Computed values

ordered In0.5GaAl0.5O3 in C2/c, Co in an interstitial position; the study of a defect (r2SCAN, against HSE06's band edges); defect formation enthalpy at mid-gap E_F under the growth conditions most favourable to the defect 1.33 eV; midgap interstitial formation energy E_form relative to the elemental phase 1.33 eV
ilmenite-type ZnTiO3 in R-3, interstitial Li; the study of a defect (r2SCAN, against HSE06's band edges); defect formation enthalpy at mid-gap E_F under the growth conditions most favourable to the defect 0.15 eV; midgap interstitial formation energy E_form relative to the elemental phase -1.92 eV